Relaxed structures from a DFT study of Si on Sb's site at the Sb core of the 30° Shockley partial in GaSb (F-43m)

They can include metastable forms and reference structures, such as a clean host or a free molecule. Learned potentials proposed many of the starting structures, and made any amorphous part.

The defect in the dipole's cell (Ga288Sb287Si, charge +1), relaxed in r2SCAN:
576
Lattice="23.1983 -21.2788 1.0439 21.9976 21.2788 -0.9209 0 0 17.3492" pbc="T T T"
Sb 13.516 10.179 -0.39
Ga 16.04 11.051 -0.253
Ga 31.075 11.073 -0.318
Sb 18.597 6.633 -0.202
Sb 26.126 6.625 -0.169
Ga 21.106 7.508 -0.169
Ga 28.622 7.507 -0.225
Sb 21.082 10.166 -0.184
Sb 28.591 10.16 -0.234
Ga 23.588 11.046 -0.18
Sb 16.07 13.717 -0.223
Ga 18.591 14.594 -0.153
Ga 26.093 14.593 -0.177
Ga 18.656 3.976 -0.128
Ga 26.198 3.97 -0.107
Sb 23.594 13.705 -0.143
Sb 26.127 17.248 -0.094
Sb 18.662 17.255 -0.06
Ga 21.184 18.153 -0.038
Sb 13.985 -0.485 0.119
Ga 16.427 0.437 0.051
Ga 23.823 0.429 0.052
Ga 14.023 -3.138 0.31
Ga 29.068 -3.097 0.266
Sb 31.694 -7.504 0.434
Sb 34.228 -3.879 0.434
Ga 11.607 -6.803 0.489
Ga 34.212 -6.567 0.535
Sb 11.609 -4.195 0.471
Sb 9.08 -7.575 0.631
Ga 6.613 -3.116 0.751
Ga 36.774 -3.04 0.928
Sb 6.678 -0.442 0.873
Ga 4.243 0.477 1.024
Sb 44.604 -0.458 1.178
Ga 42.126 0.445 1.25
Sb 4.58 3.118 1.3
Sb 36.938 -0.395 1.414
Ga 7.145 3.969 1.36
Sb 7.188 6.636 1.476
Ga 37.319 4.057 1.623
Sb 37.357 6.696 1.662
Ga 9.72 7.497 1.69
Sb 10.358 -0.667 1.821
Sb 12.354 3.032 1.82
Sb 34.835 3.217 1.828
Ga 32.362 7.568 1.798
Sb 32.341 10.207 1.822
Ga 12.256 11.094 1.751
Ga 14.852 3.967 1.945
Sb 14.807 6.63 1.859
Sb 29.886 6.637 1.934
Sb 17.308 10.174 1.929
Ga 27.34 11.043 1.943
Ga 29.948 3.98 2.005
Sb 22.368 6.625 2.01
Ga 17.322 7.512 1.952
Ga 24.87 7.504 2
Sb 24.84 10.161 1.986
Ga 19.822 11.051 1.982
Sb 19.84 13.712 2.021
Sb 27.335 13.696 1.973
Ga 22.35 14.596 2.035
Sb 32.522 -0.438 2.131
Sb 19.933 3.089 2.064
Sb 27.461 3.089 2.065
Ga 22.435 3.968 2.076
Sb 22.407 17.256 2.128
Ga 24.914 18.153 2.098
Sb 25.128 -0.454 2.211
Ga 12.709 0.412 2.241
Ga 20.08 0.437 2.241
Ga 27.622 0.433 2.169
Ga 22.772 -17.268 2.345
Sb 17.591 -0.451 2.281
Sb 20.268 -18.167 2.384
Sb 22.84 -14.611 2.434
Ga 25.352 -13.728 2.441
Ga 22.833 -6.642 2.443
Sb 22.769 -3.986 2.371
Ga 17.746 -3.104 2.397
Ga 25.273 -3.108 2.376
Ga 17.852 -13.707 2.498
Sb 17.856 -11.057 2.524
Sb 25.374 -11.068 2.476
Ga 20.355 -10.177 2.476
Ga 27.891 -10.19 2.521
Sb 20.33 -7.522 2.458
Sb 27.881 -7.529 2.495
Ga 15.312 -6.658 2.538
Sb 15.266 -4.007 2.481
Sb 30.354 -3.98 2.478
Ga 32.864 -3.055 2.531
Ga 30.396 -6.641 2.577
Ga 10.345 -3.22 2.577
Sb 32.943 -11.1 2.686
Ga 12.848 -10.209 2.659
Sb 12.829 -7.567 2.683
Sb 35.477 -7.504 2.738
Ga 34.812 0.705 2.667
Ga 7.83 -6.697 2.815
Sb 7.851 -4.055 2.866
Ga 8.145 0.429 2.937
Ga 38.009 -6.657 2.978
Sb 38.067 -3.994 3.071
Ga 40.614 -3.129 3.16
Sb 3.07 -0.457 3.2
Ga 0.595 0.453 3.28
Sb 40.892 -0.473 3.402
Ga 38.423 0.394 3.514
Sb 8.44 3.048 3.522
Sb 38.542 3.086 3.738
Ga 36.113 7.564 3.849
Ga 11.001 3.875 3.913
Sb 10.995 6.569 3.891
Sb 13.516 10.177 3.948
Ga 33.629 4.171 3.988
Sb 33.591 6.778 3.98
Ga 13.512 7.496 4.001
Ga 31.093 11.061 4.016
Sb 18.592 6.628 4.137
Ga 28.633 7.519 4.108
Sb 28.597 10.171 4.101
Ga 16.036 11.057 4.086
Sb 16.059 13.726 4.12
Sb 16.142 3.087 4.157
Sb 31.209 3.091 4.158
Ga 18.656 3.969 4.213
Ga 26.201 3.969 4.229
Sb 26.137 6.626 4.166
Ga 21.103 7.506 4.171
Sb 21.083 10.166 4.152
Ga 23.59 11.049 4.157
Sb 23.605 13.71 4.192
Ga 18.582 14.595 4.192
Ga 26.109 14.598 4.159
Sb 26.165 17.259 4.237
Ga 31.278 0.409 4.31
Sb 23.708 3.087 4.255
Sb 18.642 17.256 4.292
Ga 21.161 18.151 4.307
Sb 21.384 -0.45 4.395
Sb 28.806 -0.455 4.392
Ga 16.274 0.439 4.423
Ga 23.872 0.433 4.373
Sb 24.008 -18.162 4.509
Ga 26.532 -17.265 4.518
Ga 21.507 -3.105 4.531
Sb 13.772 -0.477 4.532
Ga 19.024 -17.272 4.569
Sb 19.088 -14.613 4.65
Sb 26.604 -14.607 4.614
Ga 21.589 -13.725 4.609
Sb 21.604 -11.066 4.643
Ga 24.111 -10.185 4.64
Sb 24.091 -7.527 4.622
Ga 26.603 -6.652 4.649
Ga 19.076 -6.645 4.629
Sb 19.015 -3.991 4.562
Sb 26.544 -3.995 4.569
Ga 14.003 -3.124 4.643
Ga 29.052 -3.101 4.61
Ga 29.13 -13.732 4.676
Sb 29.162 -11.065 4.703
Ga 16.607 -10.181 4.704
Sb 16.582 -7.532 4.691
Sb 14.118 -11.081 4.794
Ga 31.686 -10.181 4.826
Sb 31.7 -7.503 4.77
Ga 11.544 -6.633 4.837
Sb 11.508 -3.962 4.837
Sb 34.248 -3.881 4.768
Ga 34.221 -6.568 4.869
Sb 9.071 -7.569 4.967
Ga 6.679 -3.138 5.084
Ga 36.817 -3.083 5.244
Sb 6.942 -0.473 5.177
Ga 34.899 0.699 5.181
Ga 4.44 0.448 5.322
Sb 44.52 -0.458 5.547
Ga 42.039 0.448 5.636
Sb 4.604 3.108 5.627
Sb 37.184 -0.465 5.698
Ga 7.15 3.973 5.683
Sb 7.197 6.639 5.801
Ga 37.346 4.063 5.919
Sb 37.366 6.7 5.997
Ga 9.728 7.495 6.021
Sb 34.876 3.198 6.079
Ga 12.256 11.096 6.089
Sb 12.318 3.023 6.187
Sb 14.794 6.616 6.203
Ga 32.354 7.577 6.182
Sb 32.339 10.214 6.181
Ga 14.841 3.947 6.292
Ga 29.938 3.985 6.305
Sb 22.372 6.625 6.345
Sb 29.879 6.641 6.273
Ga 17.314 7.503 6.29
Ga 24.873 7.503 6.333
Sb 17.305 10.167 6.264
Sb 24.839 10.158 6.322
Ga 19.821 11.044 6.318
Ga 27.338 11.035 6.282
Sb 27.327 13.686 6.319
Sb 32.746 -0.381 6.413
Sb 19.94 3.09 6.401
Sb 27.454 3.088 6.406
Ga 22.441 3.969 6.413
Sb 19.844 13.706 6.353
Ga 22.354 14.594 6.367
Ga 24.925 18.157 6.422
Ga 20.112 0.438 6.539
Sb 22.417 17.254 6.453
Sb 17.631 -0.454 6.558
Sb 25.09 -0.457 6.579
Ga 27.571 0.433 6.551
Sb 20.253 -18.165 6.727
Ga 22.762 -17.266 6.686
Sb 22.765 -3.988 6.716
Ga 17.75 -3.108 6.72
Ga 25.267 -3.111 6.718
Sb 22.835 -14.609 6.773
Ga 17.859 -13.704 6.831
Ga 25.347 -13.72 6.781
Sb 25.376 -11.06 6.813
Ga 20.356 -10.176 6.818
Sb 20.327 -7.521 6.804
Sb 27.891 -7.519 6.831
Ga 22.829 -6.644 6.785
Sb 15.269 -4.009 6.801
Sb 30.378 -3.958 6.809
Ga 12.569 0.418 6.763
Sb 17.857 -11.054 6.866
Ga 27.894 -10.182 6.86
Ga 15.318 -6.662 6.862
Ga 30.41 -6.625 6.91
Ga 32.893 -3.018 6.853
Sb 32.945 -11.102 7.021
Ga 12.849 -10.215 6.961
Sb 12.833 -7.574 6.951
Sb 35.472 -7.502 7.08
Ga 10.311 -3.256 7.13
Ga 7.821 -6.719 7.162
Sb 7.819 -4.08 7.248
Ga 38.001 -6.653 7.33
Sb 38.047 -3.988 7.439
Ga 40.589 -3.116 7.512
Sb 3.12 -0.451 7.467
Ga 7.941 0.476 7.48
Ga 0.642 0.455 7.559
Sb 10.291 -0.667 7.748
Sb 40.773 -0.452 7.799
Sb 8.397 3.087 7.883
Ga 38.282 0.482 7.95
Sb 38.514 3.142 8.088
Sb 10.984 6.577 8.235
Ga 36.11 7.573 8.185
Ga 10.98 3.889 8.277
Ga 33.644 4.011 8.3
Sb 33.626 6.668 8.306
Ga 13.506 7.498 8.342
Sb 13.515 10.177 8.285
Ga 28.622 7.505 8.45
Sb 28.591 10.158 8.442
Ga 16.039 11.05 8.422
Ga 31.075 11.07 8.357
Sb 16.162 3.084 8.498
Sb 31.177 3.121 8.484
Ga 18.663 3.979 8.548
Sb 18.599 6.635 8.474
Sb 26.126 6.624 8.506
Ga 21.109 7.509 8.507
Sb 21.083 10.167 8.491
Ga 23.589 11.046 8.495
Sb 16.07 13.716 8.452
Sb 23.593 13.705 8.533
Ga 18.592 14.594 8.523
Ga 26.094 14.59 8.5
Ga 31.405 0.477 8.556
Sb 23.703 3.084 8.596
Ga 26.198 3.97 8.568
Sb 26.125 17.247 8.581
Sb 18.663 17.255 8.615
Ga 21.185 18.153 8.638
Sb 28.911 -0.446 8.689
Ga 16.453 0.445 8.738
Ga 23.819 0.429 8.729
Sb 24.018 -18.161 8.837
Ga 26.54 -17.267 8.845
Sb 14.009 -0.479 8.835
Sb 21.327 -0.45 8.751
Ga 19.021 -17.269 8.915
Sb 26.608 -14.609 8.943
Sb 18.996 -3.985 8.905
Sb 26.556 -3.987 8.903
Ga 21.492 -3.104 8.871
Ga 29.067 -3.097 8.94
Sb 19.085 -14.61 8.99
Ga 21.587 -13.725 8.95
Ga 29.136 -13.74 9.01
Sb 21.608 -11.066 8.981
Sb 29.163 -11.071 9.039
Ga 16.594 -10.181 9.043
Ga 24.115 -10.183 8.98
Sb 16.562 -7.528 9.035
Sb 24.1 -7.524 8.958
Ga 19.059 -6.641 8.97
Ga 26.612 -6.646 8.984
Ga 14.034 -3.143 8.982
Sb 14.093 -11.056 9.135
Sb 31.694 -7.505 9.109
Sb 34.228 -3.88 9.109
Ga 31.686 -10.185 9.162
Ga 11.611 -6.82 9.174
Ga 34.212 -6.567 9.21
Sb 11.623 -4.208 9.182
Sb 9.078 -7.577 9.308
Ga 6.615 -3.129 9.438
Ga 36.774 -3.04 9.602
Sb 6.658 -0.452 9.595
Ga 4.222 0.478 9.714
Sb 44.609 -0.458 9.854
Ga 42.13 0.444 9.925
Sb 4.574 3.119 9.977
Sb 36.939 -0.395 10.088
Ga 7.132 3.983 10.05
Sb 7.184 6.646 10.154
Ga 37.32 4.057 10.297
Sb 37.357 6.696 10.336
Ga 9.721 7.495 10.37
Ga 12.256 11.093 10.427
Sb 12.352 3.037 10.514
Sb 34.835 3.217 10.502
Sb 14.805 6.631 10.536
Ga 32.362 7.57 10.474
Sb 32.341 10.209 10.499
Ga 14.855 3.969 10.625
Sb 29.887 6.637 10.609
Ga 17.321 7.512 10.628
Sb 17.308 10.174 10.605
Ga 27.339 11.04 10.619
Sb 10.364 -0.676 10.675
Sb 19.933 3.09 10.742
Sb 27.462 3.089 10.74
Ga 29.948 3.981 10.68
Sb 22.368 6.624 10.686
Ga 24.87 7.504 10.676
Sb 24.84 10.159 10.661
Ga 19.822 11.051 10.657
Sb 19.84 13.712 10.696
Sb 27.333 13.692 10.651
Ga 22.351 14.596 10.712
Sb 32.522 -0.438 10.805
Ga 27.622 0.434 10.843
Ga 22.435 3.968 10.752
Sb 22.409 17.256 10.803
Ga 24.917 18.153 10.779
Sb 25.128 -0.454 10.886
Ga 20.077 0.438 10.923
Ga 22.773 -17.268 11.021
Sb 22.769 -3.986 11.046
Sb 17.585 -0.447 10.978
Ga 12.734 0.428 10.964
Sb 20.269 -18.168 11.059
Sb 22.841 -14.612 11.109
Ga 25.354 -13.729 11.118
Sb 20.33 -7.522 11.133
Ga 22.833 -6.643 11.117
Ga 17.743 -3.102 11.074
Ga 25.273 -3.109 11.05
Ga 17.852 -13.708 11.172
Sb 17.856 -11.057 11.199
Sb 25.375 -11.069 11.151
Ga 20.355 -10.177 11.151
Ga 27.892 -10.192 11.198
Sb 27.881 -7.531 11.17
Ga 15.308 -6.653 11.214
Sb 15.26 -3.999 11.167
Sb 30.354 -3.981 11.152
Ga 32.864 -3.055 11.205
Ga 12.847 -10.206 11.339
Ga 30.396 -6.642 11.251
Ga 10.348 -3.262 11.303
Ga 34.812 0.705 11.34
Sb 32.943 -11.102 11.36
Sb 12.826 -7.562 11.376
Sb 35.477 -7.504 11.413
Ga 7.828 -6.707 11.495
Sb 7.846 -4.066 11.556
Ga 38.009 -6.658 11.653
Sb 38.067 -3.994 11.746
Ga 8.108 0.44 11.67
Ga 40.614 -3.129 11.834
Sb 3.07 -0.458 11.896
Ga 0.594 0.453 11.961
Sb 40.892 -0.473 12.076
Ga 38.422 0.394 12.188
Sb 8.436 3.059 12.203
Sb 38.542 3.086 12.411
Ga 36.114 7.562 12.524
Ga 11.004 3.871 12.62
Sb 10.993 6.565 12.569
Sb 13.515 10.175 12.624
Ga 33.629 4.171 12.662
Sb 33.591 6.779 12.655
Ga 13.509 7.494 12.68
Ga 31.094 11.066 12.693
Sb 16.137 3.085 12.839
Sb 31.21 3.091 12.833
Sb 18.59 6.626 12.813
Sb 26.138 6.627 12.841
Ga 21.101 7.505 12.846
Ga 28.633 7.521 12.783
Sb 21.083 10.165 12.828
Sb 28.598 10.173 12.778
Ga 23.59 11.049 12.833
Ga 16.035 11.056 12.762
Sb 16.058 13.725 12.794
Ga 26.11 14.599 12.838
Sb 23.709 3.087 12.93
Ga 18.651 3.967 12.89
Ga 26.201 3.97 12.904
Sb 23.605 13.709 12.868
Ga 18.581 14.594 12.867
Sb 26.171 17.258 12.916
Ga 23.874 0.434 13.047
Ga 31.279 0.409 12.985
Sb 18.641 17.255 12.967
Ga 21.16 18.15 12.982
Sb 21.387 -0.45 13.072
Sb 28.807 -0.455 13.066
Ga 16.244 0.437 13.12
Sb 24.009 -18.162 13.186
Ga 19.025 -17.272 13.243
Ga 26.533 -17.266 13.201
Sb 19.013 -3.99 13.238
Sb 26.545 -3.995 13.243
Ga 21.506 -3.105 13.206
Sb 19.089 -14.614 13.324
Sb 26.604 -14.608 13.292
Ga 21.589 -13.725 13.284
Sb 21.604 -11.066 13.317
Ga 24.112 -10.185 13.315
Sb 24.092 -7.527 13.296
Ga 26.603 -6.653 13.323
Ga 19.075 -6.645 13.303
Ga 13.983 -3.107 13.323
Ga 29.052 -3.102 13.284
Sb 13.732 -0.459 13.283
Ga 29.131 -13.735 13.362
Sb 29.163 -11.067 13.381
Ga 16.606 -10.179 13.378
Sb 16.581 -7.529 13.366
Sb 31.7 -7.503 13.444
Sb 34.248 -3.882 13.442
Sb 14.119 -11.083 13.47
Ga 31.686 -10.181 13.502
Ga 11.539 -6.611 13.53
Ga 34.22 -6.568 13.543
Sb 9.073 -7.565 13.65
Sb 11.494 -3.941 13.581
Ga 6.685 -3.135 13.778
Ga 36.817 -3.083 13.918
Sb 6.958 -0.477 13.907
Ga 34.898 0.699 13.854
Ga 4.457 0.445 14.015
Sb 44.514 -0.459 14.224
Ga 42.035 0.448 14.311
Sb 4.61 3.106 14.307
Sb 37.184 -0.465 14.372
Ga 7.161 3.957 14.385
Sb 7.201 6.628 14.484
Ga 37.346 4.061 14.593
Sb 37.367 6.699 14.671
Ga 9.728 7.497 14.699
Sb 34.876 3.197 14.753
Ga 12.255 11.096 14.764
Sb 12.298 2.968 14.872
Sb 14.785 6.601 14.878
Sb 29.88 6.641 14.948
Ga 32.355 7.578 14.857
Sb 17.301 10.161 14.938
Sb 32.339 10.214 14.857
Ga 14.81 3.926 14.968
Ga 29.939 3.985 14.979
Sb 22.372 6.626 15.019
Ga 17.304 7.494 14.965
Ga 24.874 7.506 15.007
Sb 24.842 10.162 14.997
Ga 19.818 11.041 14.992
Ga 27.342 11.045 14.958
Sb 19.842 13.703 15.028
Sb 27.338 13.698 14.995
Ga 22.353 14.593 15.042
Sb 32.746 -0.381 15.087
Sb 19.94 3.091 15.075
Sb 27.455 3.089 15.08
Ga 22.44 3.97 15.087
Sb 22.416 17.253 15.127
Ga 24.924 18.156 15.097
Sb 17.632 -0.456 15.233
Ga 20.112 0.439 15.212
Ga 27.573 0.433 15.226
Sb 25.093 -0.457 15.252
Sb 20.252 -18.165 15.402
Ga 22.761 -17.266 15.362
Sb 22.835 -14.609 15.448
Sb 22.765 -3.988 15.39
Ga 17.743 -3.109 15.394
Ga 25.268 -3.111 15.391
Ga 17.859 -13.704 15.505
Ga 25.347 -13.72 15.457
Sb 17.857 -11.054 15.539
Sb 25.376 -11.06 15.488
Ga 20.356 -10.176 15.491
Ga 27.894 -10.182 15.536
Sb 20.327 -7.521 15.477
Sb 27.891 -7.518 15.506
Ga 15.317 -6.656 15.536
Ga 22.83 -6.644 15.459
Sb 15.262 -4.004 15.475
Sb 30.378 -3.958 15.484
Ga 32.893 -3.018 15.527
Ga 12.331 0.327 15.499
Ga 12.85 -10.216 15.636
Sb 12.835 -7.577 15.627
Ga 30.41 -6.625 15.585
Sb 32.944 -11.101 15.695
Sb 35.472 -7.502 15.755
Ga 7.832 -6.689 15.84
Sb 7.86 -4.052 15.933
Ga 10.306 -3.036 15.85
Ga 38.001 -6.653 16.005
Sb 38.046 -3.987 16.113
Sb 3.113 -0.452 16.143
Ga 40.588 -3.116 16.186
Ga 8.168 0.373 16.168
Ga 0.638 0.456 16.233
Si 10.294 -0.685 16.45
Sb 40.77 -0.452 16.474
Ga 38.28 0.482 16.625
Sb 8.415 3.036 16.563
Sb 38.513 3.142 16.763
Ga 10.969 3.897 16.937
Sb 10.988 6.581 16.909
Ga 36.111 7.569 16.859
Ga 33.645 4.01 16.975
Sb 33.626 6.667 16.98
Ga 13.507 7.5 17.015
Ga 31.406 0.476 17.23
Sb 16.155 3.079 17.167
Sb 31.177 3.12 17.159
Sb 23.703 3.084 17.27
Sb 21.331 -0.451 17.422
Sb 28.912 -0.446 17.364
Sb 24.018 -18.161 17.512
Ga 26.542 -17.268 17.521
Ga 21.492 -3.105 17.544
Ga 19.02 -17.268 17.589
Sb 26.609 -14.61 17.618
Ga 21.586 -13.724 17.625
Sb 24.1 -7.524 17.633
Ga 19.06 -6.642 17.643
Sb 18.997 -3.986 17.576
Sb 26.556 -3.986 17.578
Sb 19.084 -14.61 17.664
Ga 29.138 -13.742 17.686
Sb 21.608 -11.065 17.656
Sb 29.163 -11.072 17.714
Ga 16.594 -10.182 17.716
Ga 24.115 -10.182 17.654
Sb 16.564 -7.53 17.706
Ga 26.612 -6.645 17.658
Sb 14.095 -11.06 17.807
Ga 31.685 -10.183 17.837
